DFT results

amorphous oxide of In and Ga in the atomic ratio 2:1, O atom (bonded to 3 In and 1 Ga; 3.53 Å from the defect) at an O vacancy holding two H (charge +2; as one H on metal and a hydroxyl; the missing O was bonded to 1 In and 2 Ga; nearest metals Ga at 1.8 Å, Ga at 2.0 Å, In at 2.6 Å, In at 3.3 Å and In at 3.3 Å); r²SCAN (remark: such values missed their lab check; a learned potential made the glass; includes a lasting rearrangement of the glass); ¹⁷O quadrupolar coupling constant C_Q: -3.72 MHz; EFG asymmetry parameter η: 0.40
α-cristobalite SiO2(101) with 4.9 Q3 silanols (single Si-OH) per nm², reaction O-Mn(EtCp)* + NH3 → O-Mn(NH2)* + EtCpH (co-reactant's ligand exchange; following O-H* + Mn(EtCp)2 → O-Mn(EtCp)* + EtCpH; the grafted Mn is bonded to one O and one OH of the surface), surface supercell of 1.63 nm²; transition-state theory on ωB97M-V//r2SCAN+rVV10 (remark: r2SCAN+rVV10 missed its lab check on barriers; a lower path may exist); log10 k_ads→TS (k in s⁻¹) at 400 °C: 0.8
the reaction Si3H8* → SiH3SiHSiH3* + H* on Si-terminated TaSi2(10-12) precovered with 7.9 Br per nm², 1.53 nm² cell; RPBE//rev-vdW-DF2 (remark: the layer has a lower arrangement that the search missed; the surface itself rearranges; the layer rearranges into a higher form than its reference, and a lower one may exist; may include a further rebuilding of the surface; only an estimate, as no saddle converged); apparent activation barrier, referenced to the gas-phase reactant: 2.99 eV
amorphous La2O3, reaction La-O + H2 → La-H + H-O of one molecule with one La-O bond, at one 2.41 Å bond picked as typical, with the attacked La bonded to 7 O, and the leaving O to 3 La at angles of 104° and 122° to the bond; transition-state theory on r2SCAN+rVV10 (remark: not checked against measurements; a learned potential made the glass; other bonds change too; may be several orders of magnitude too high; the search is unsure in glasses with a metal; the attacked bond doesn't fully break; the product is barely a minimum; no tunnelling or back reaction); base-10 logarithm of the unimolecular rate constant in s⁻¹ for reaction of the pre-reactive complex at 25 °C: 6.6
bare Ga2O3(010) in its β phase, ordered monolayer of the sulfonic acid C18H38O3S (R-SO3H → RSO3* + H*, R = octadecyl, H* on a surface anion), packing density 4.37 molecules/nm², 3 per supercell; r2SCAN+rVV10 on rev-vdW-DF2 geometries (remark: not checked against measurements; the uncoated surface has a lower, rebuilt form); reaction energy per molecule relative to the uncoated surface and gas-phase molecules (negative = favorable): -4.47 eV
hydroxylated monoclinic ZrO2(001), with 7.5 bridging OH per nm², after adsorbing 1.9 HCl per nm², reaction HCl(g) → HCl(surface, split or whole), 1.07 nm² cell; HSE06//r2SCAN+rVV10 (remark: not checked against measurements); average reaction energy from zero to this coverage: -1.27 eV; mean reaction energy between 0.9 nm⁻² and this coverage: -1.35 eV
amorphous In-Ga-Zn oxide (In:Ga:Zn = 4:1:1), O atom (neighbours In at 2.03 Å (which has 4 O), Zn at 2.05 Å (5 O), In at 2.09 Å (4 O); 2.8 Å from the defect) at an O vacancy holding one H (charge +1; as H on metal; the missing O was bonded to 4 In; nearest metals In at 2.1 Å, In at 2.3 Å, In at 2.5 Å, In at 2.6 Å and Ga at 3.3 Å); LAK on r2SCAN geometries (remark: such values missed their lab check; a learned potential made the glass); ¹⁷O quadrupolar coupling constant C_Q: 5.55 MHz; EFG asymmetry parameter η: 0.46
aqueous Si-H bond oxidation of SiF3-H by H2O2 (with HF), stepwise oxidation by 1 molar preassociated etchant with 3 added explicit waters; r2SCAN-D4/SMD//B3LYP-D4 (remark: this method missed its lab check; the change with temperature is unreliable); log10 of the reaction rate per bond in 1/s from the Eyring equation at 80 °C with the preassociated etchant complex at 1 M: 6.8
VN (space group P-6m2, #187), F_i migration, F onto N site with N pushed out, along the fastest direction, D nearly isotropic; PBEsol + harmonic transition-state theory on rescaled r2SCAN geometries and vibrations (remark: not checked against measurements; a lower path may have been missed; most of the impurity would be trapped at vacancies, so a measured diffusivity would be lower); base-10 logarithm of the diffusivity D (m²/s) at 100 °C: -56.5; base-10 logarithm of the diffusivity D (m²/s) at 400 °C: -33.7; base-10 logarithm of the diffusivity D (m²/s) at 800 °C: -23.1; apparent activation energy of the diffusion coefficient at 400 °C: 3.79 eV; common logarithm of the diffusion frequency factor D₀ in m²/s at 400 °C: -5.3
bilayer of α-In2Se3-type Al2Se3 (fourfold side down) on α-In2Se3-type Al2Se3 (fourfold side up) in AcBbA BaAcB stacking, anion positions in capital letters, lowest atomic plane first; r2SCAN+rVV10 (remark: not checked against measurements); calculated band gap E_g: 1.88 eV
otherwise clean Si(001)-2×1, band of the Si-H stretch of SiH bonded to two Si and Sn (one mode per cell) at the reacting site before the step H* + H* → H2(g) (at the two atoms of one dimer (Si-H and Sn-H)), 2.4 nm² cell; GGA-PBEsol (remark: not checked against measurements); infrared band strength per cell for out-of-plane polarisation: 8.4 km/mol
α-Al2O3 (space group R-3c, #167), ruthenium incorporated on the aluminum sublattice (Ru_Al), charge 0, spin 1/2, about C3 symmetry, nucleus: Al with 6 O at 1.85 to 1.97 Å, 2.81 Å from the atom with the most spin, mean of 3 alike; HSE (remark: the isotropic part lacks core polarization); smallest-magnitude principal component of A(²⁷Al): 4.10 MHz; intermediate-magnitude principal component of A(²⁷Al): 4.21 MHz; largest-magnitude principal value of the ²⁷Al hyperfine tensor: 6.54 MHz
orthorhombic Hf0.5Zr0.5O2(100) on amorphous SiO2, O atom (bonded to 2 Zr at 2.01 to 2.25 Å and 1 Hf at 2.08 Å; 2.4 Å from the defect's centre; 3.1 Å into the orthorhombic Hf0.5Zr0.5O2 from the interface) at an O vacancy (charge +2; 4.5 Å into the orthorhombic Hf0.5Zr0.5O2 from the interface) in a stack; HSE06 ΔSCF (remark: atoms' shifts narrowly missed their lab check; one small model of the interface; the alloy is an ordered stand-in; includes a wider rearrangement of the stack); O 1s chemical shift relative to the same atom in the absence of the defect: 0.80 eV
amorphous InGaZnO4 (cooled at 270 K/ps), O atom (neighbours Ga at 1.80 Å (which has 4 O), Zn at 1.93 Å (4 O), In at 2.25 Å (6 O)), defect-free, quenched sample 4, 1 eV broadening, energy scale calibrated to ZnO's measured peak; r2SCAN with a full core hole (remark: not checked against measurements; a learned potential made the glass); peak absorption cross section at the oxygen K edge (1st peak out of 3): 0.91 Mb; σ_abs at O K-edge peak 2 of 3: 0.81 Mb; σ_abs at the 3rd of 3 O K-edge peaks: 0.44 Mb
Ga interstitial near the amorphous HfO2/amorphous InGaZn4O7 interface, 1.0 Å into the amorphous InGaZn4O7 from interface 2, bonded to 5 O at charge +3; HSE (remark: one site in one model; the defect moves or rebonds away from this site); total spin magnetization in charge state +3: 0.00 μB; d_min of the Ga atom (bond to O, q = +3): 1.896 Å; IAO atomic charge of Ga for the defect in charge state +3: 0.95 e
GaSb, antimony vacancy complexed with interstitial hydrogen (V_Sb–H_i), charge +2, C3v symmetry, local vibrational mode: the highest of 2, mainly a stretch of Ga-H; PBEsol at r2SCAN's lattice; harmonic vibrational frequency (64-site supercell, single k-point): 1683 cm⁻¹
interstitial H in amorphous In-Ga-Zn oxide (In:Ga:Zn = 3:2:1), 174-atom sample no. 5; r2SCAN + transition-state theory (remark: a learned potential made the glass; the activation energy is too high, to judge by measurements); log10 of the defect diffusivity in cm²/s, charge +1, 100 °C: -14.4; log10 of the defect diffusivity in cm²/s, charge +1, 200 °C: -12.0; log10 of the defect diffusivity in cm²/s, charge +1, 300 °C: -10.3
reaction of adsorbed MoOCl3 with adsorbed B to give adsorbed MoOCl2 and adsorbed BCl on Mo(110) pre-covered with 23.2 B atoms per nm², A = 1.12 nm²; r2SCAN+rVV10//rev-vdW-DF2 (remark: the same calculation in rev-vdW-DF2 missed its lab check on clean surfaces' barriers; the clean surface's value is doubtful); difference in gas-referenced transition-state energy between the covered and clean surfaces (covered − clean): 1.22 eV
reaction Ru(Me-amd)2(CO)2* → Ru(CH3NC(CH3)NCH2)(Me-amd)(CO)2* + H* on Ru(10-15) precovered with 11.8 H per nm², 1.69 nm² cell, Me-amd: N,N'-dimethylacetamidinate; rev-vdW-DF2 (remark: this method missed its lab check on clean surfaces' barriers; any barrier to entering the layer is left out); apparent activation barrier, referenced to the gas-phase reactant: -3.32 eV
boundary diffusion of Si along the Σ13 (431)[-111] symmetric tilt GB in body-centered cubic W; r²SCAN (remark: this method missed its lab check); activation enthalpy of diffusion in the [-111] direction, including any defect formation enthalpy: 1.58 eV; activation enthalpy of diffusion in the [2-57] direction, including any defect formation enthalpy: 3.91 eV; activation energy in the easiest direction minus the bulk value: -3.67 eV; minimum Q_gb plus segregation energy, relative to lattice diffusion: -4.88 eV
a shorted capacitor of polar (Pca21) HfO2 (111) between Pd(111) electrodes, 6 cation planes thick, fcc Pd strained to fit the film, abrupt single-domain model, polarization counted from cubic fluorite; PBEsol on r2SCAN+rVV10 geometries (remark: the same calculation in r2SCAN+rVV10 missed its lab check; includes any change in the interface's bonding); Δφ_Bn on switching P from pointing toward the electrode to pointing away from it: 0.16 eV
IrAl (space group Pm-3m), Cd migration by the vacancy mechanism, on Ir's site, paired with a vacancy of Ir; optB86b-vdW on r2SCAN geometries (remark: not checked against measurements); vacancy–solute binding energy, positive for attraction: 0.10 eV
Ta2AlC (space group P63/mmc, #194), Mn_i migration; optB86b-vdW on r2SCAN geometries (remark: not checked against measurements); migration energy in the (001) plane: 0.33 eV; E_m (3D), upper bound: 5.73 eV; solution energy at the highest saddle point, relative to bulk Mn: 2.29 eV
interstitial H in amorphous Ga-Zn oxide (Ga:Zn = 1:5), 150-atom sample no. 7, Fermi level at the conduction band minimum, against ½H2; HSE (remark: a learned potential made the glass; not checked against measurements); most-stable-site formation energy (charge -1, only hydridic H counted at -1): 0.30 eV